crystal, space group, theory, result
B₃O₃N, P6₃/m, PBE, average volume per atom 7 A^3/atom
SbAsO₄, P2₁/m, r²SCAN+D4, ρ 4.88 g/cm³; signed distance to the hull of all other phases (positive above) 26 meV/atom